CuCd₂GaTe₄ (Pmn2₁) by HSE (remark: doubtful) => imaginary part of the refractive index at 589 nm 0.311
pyrite-type PdSe₂, strained +3.6% in shear between [110] and [001] by GGA-PBEsol => strain energy 1.291 meV/atom, shear stress τ 0.748 GPa
Ba₂CoZnSe₆ (Fm3̄m) by GGA-PBEsol => DOS spin polarization near EF -32.46 %, highest spin magnetic moment among all atomic sites 0.785 Bohr magnetons
Zr₂AgNiCu₂In₂ (P4̄m2) by HISS => D(E) averaged from about 0.2 eV below to about 0.2 eV above EF 0.187 states/eV per atom
TaIr₂Co (Amm2) by DFT-LDA => D(E) averaged from about 0.2 eV below to about 0.2 eV above EF 0.602 states/eV per atom
HfW₃Se₅Te₃ (P3m1) by HSE (remark: doubtful: it includes the strain energy of another functional's geometry) => ΔEf -0.32 eV per atom
Ca₂MgNi₄Al₃ (P4̄m2), cell parameters taken from Ca₂MgPt₄Al₃ by TPSS => D(E) averaged from about 0.2 eV below to about 0.2 eV above EF 0.631 states/eV per atom
InScAl2N4 (P3m1), on the lattice of InGaAl2N4 by GW (G0W0@HSE06) => calculated smallest valence-to-conduction band gap at the same k-point 3.216 eV
Pb4SSe2Te (I-42m) by GGA-PBEsol => calculated band gap 0.40 eV
Li2PbO3 (Cmc21) by MACE-MPA-0 (machine-learned potential) => average volume per atom 13.0 Å³ per atom
Li2SnF6 (P-31m) by HSE (remark: doubtful: it includes the strain energy of another functional's geometry) => ΔEf -2.86 eV per atom
Zr₅Ni₂Rh (P4̄m2) by GAM => average volume per atom 18.7 Å³ per atom
TaCd₁₂ (Im3̄) by MACE-MPA-0 (machine-learned potential) => average volume per atom 22.8 Å³ per atom
Fe₅CoPd₆ (Immm) by PET-OMat-S (machine-learned potential) => K0 145 GPa
Y₂S₃ (Fddd), (001) biaxial strain, ε = +1% by GGA-PBEsol => calculated smallest valence-to-conduction band gap at the same k-point 1.691 eV [experiment: unstrained Y2S3 (monoclinic, P21/m): band gap 2.58 eV]
GaBNSb (P3m1), cell parameters taken from AlBNSb by DFT-LDA => D(E) averaged from about 0.4 eV below to about 0.4 eV above EF 0.149 states/eV per atom